| Formula | Space group | System | Functional | Remark | Result |
|---|---|---|---|---|---|
| Pt2Al3 | P-3m1 | - | PBEsol + non-self-consistent spin-orbit coupling on rescaled r²SCAN geometries | - | bulk density of states at the Fermi level 0.178 states/(eV atom) |
| amorphous In-Ga-Zn oxide (In:Ga:Zn = 5:1:6) | - | Zn atom (neighbours O at 1.83, 1.90 and 1.91 Å; nearest metal Ga at 2.82 Å; 2.56 Å from the defect) at an O vacancy (charge +2; the missing O was bonded to 4 Zn; nearest metals Zn at 2.5 Å, Zn at 2.6 Å, Zn at 2.6 Å, Zn at 2.9 Å and Zn at 3.0 Å) | r²SCAN ΔSCF | not checked against measurements; a learned potential made the glass; without the cell's charged background, about 0.2 eV higher per unit of positive charge | core-level Zn 2p binding-energy shift (relative to its element's mean in the defect-free film) 0.64 eV |
| a-InZnO (In:Zn = 1:3) | - | Zn atom (bonded to 4 O at 1.90 to 2.07 Å), melt-quench model no. 6, without defects | HSE06 on r²SCAN geometries | such values missed their lab check; a learned potential made the glass | quadrupole coupling C_Q of ⁶⁷Zn -26.6 MHz |
| α-Al2O3 | - | (Cu_i + Mg_Al) complex, charge +1, spin 1/2, about C1 symmetry, nucleus: Al with 6 O at 1.82 to 1.98 Å and 1 Cu at 2.26 Å, 2.26 Å from the atom with the most spin | HSE06 | - | quadrupole coupling eQVzz/h of ²⁷Al -1.84 MHz; field-gradient asymmetry η 0.08; net spin on the atom (in its Voronoi cell) -0.003 electrons; net s spin on the atom (in its PAW sphere) -0.001 electrons; net p spin on the atom (in its PAW sphere) -0.001 electrons; net d spin on the atom (in its PAW sphere) -0.001 electrons |
| GaN(10-10):OH,H (OH on each top Ga, H on each top N) | - | recoil ejection of NH from the surface, one run with NH recoiling as a unit at an initial 8.318 eV along the outward normal, bound to the surface by 3 N–Ga bonds, its N starting 2.22 Å below the uppermost atom, 0.99 nm² supercell at 0 K | r²SCAN molecular dynamics | - | magnetic moment within the NH's atomic spheres (at 108.05 fs) 1.25 μB; magnetic moment within the NH's atomic spheres (at 131.03 fs) 1.25 μB; magnetic moment within the NH's atomic spheres (at 149.52 fs) 1.27 μB; magnetic moment within the NH's atomic spheres (at 168.84 fs) 1.27 μB; magnetic moment within the NH's atomic spheres (at 187.89 fs) 1.26 μB |
| HfO2(-111) (monoclinic, hydroxylated, 2.3 terminal OH nm⁻² + 2.3 bridging OH nm⁻²) | - | surface O atom (bonded to 3 Hf, and to Hf of the adsorbate; 1.0 Å below the adsorbate-free surface's top heavy atom) beside the adsorbed product of the step O-H* + O-Hf(OtBu)3* → (O)2Hf(OtBu)2* + tBuOH (earlier: Hf(OtBu)4 binds at O-H and loses OtBu as tBuOH), adsorbate coverage of 0.76 per nm² | r²SCAN on r²SCAN+rVV10 geometries | the product may have lower forms | Bader charge of O (ground state) -1.37 e; Bader charge of O (with the core hole, counting its charge) -0.83 e |
| La2O3(0001) (hexagonal phase, clean surface) | - | C atom (bonded to 3 H and Si; one of 3 alike) of intact adsorbed SiMe3Cl, adsorbate coverage of 0.83 per nm² | r²SCAN on r²SCAN+rVV10 geometries | at best metastable, as a reacted form is lower; a little less sure, as it converged slowly | Bader charge of C (with the core hole, counting its charge) -1.42 e; adsorbate's gain of Bader electrons with the core hole (which overstates the charge transfer) 0.10 |
| amorphous phase of MgSiO3 | - | reaction Si-O + H2 → Si-H + H-O of one molecule with one Si-O bond, attack at Si 4-fold coordinated by O, leaving O linked to 1 Si and 2 Mg at 91° and 170° to the reacting bond, one 1.62 Å bond chosen for low product energy | rev-vdW-DF2 on r²SCAN+rVV10 geometries | barely checked against measurements; a learned potential made the glass; other bonds change too; probably about 0.2 eV too low, to judge by coupled cluster on molecules; the search is unsure in glasses with a metal; includes the molecule's move from another atom, where it may react more easily | activation barrier (from the molecule's lowest state beside the bond) 1.82 eV |
| a-InZnO (In:Zn = 2:1) | - | In atom (with a share of the trapped electrons; neighbours O at 2.12, 2.12 and 2.18 Å; nearest metal In at 2.85 Å; 3.11 Å from the defect) at interstitial H (charge -1; as a hydroxyl; nearest metals Zn at 2.4 Å, In at 2.5 Å, Zn at 2.6 Å, In at 2.8 Å and In at 3.1 Å) | LAK on r²SCAN geometries | such values missed their lab check, which had only other elements; a learned potential made the glass; metals trap two of the electrons, and in HSE06 such forms are almost never as stable as charge +1; includes a lasting rearrangement of the glass | quadrupole coupling C_Q of ¹¹⁵In 257 MHz; field-gradient asymmetry η 0.52 |
| a-InZnO (In:Zn = 5:1) | - | In atom (neighbours O at 2.07, 2.15, 2.19, 2.29 and 2.42 Å; H at 1.91 Å; nearest metal In at 3.22 Å; 1.91 Å from the defect) at an O vacancy holding one H (charge -1; as H on metal; the missing O was bonded to 3 In; nearest metals In at 1.8 Å, In at 2.1 Å, In at 2.4 Å, In at 3.4 Å and In at 3.6 Å) | r2SCAN | not checked against measurements; a learned potential made the glass; it may ionize in a larger cell; metals trap two of the electrons, and in HSE06 such forms are almost never as stable as charge +1; without the cell's charged background, about 0.2 eV higher per unit of positive charge; with the core hole its sign may differ | initial-state In 1s binding-energy shift (relative to its element's mean in the defect-free film) 0.32 eV; initial-state In 1s binding-energy shift (relative to the same atom without the defect) 0.41 eV |
| reaction of Si(OCH3)4 with HCOOH to form Si(OCH3)3(OCHO) and CH3OH in the gas phase | - | - | r²SCAN-D4//ωB97X-D3(BJ) | the same calculation in ωB97M-V missed its lab check on activation energies | activation enthalpy at 298 K (from separated reactants, singlet path) 23.4 kJ/mol |
| As at the Ga site near the cation-terminated In0.5Ga0.5As(001) interface with Al2O3 on top | - | d = 0.6 Å from interface 1 on the In0.5Ga0.5As side, upper In0.5Ga0.5As (001) face with cation termination contacting Al2O3, 2×As + 2×O coordination | r2SCAN | one site in one model; one charge is only metastable; not converged with the cell's size; the same calculation in HSE06 missed its lab check | transition level above valence band of In0.5Ga0.5As (+2/+1) 0.21 eV; transition level above valence band of In0.5Ga0.5As (+1/0) -0.01 eV; transition level above valence band of In0.5Ga0.5As (0/-1) 1.39 eV |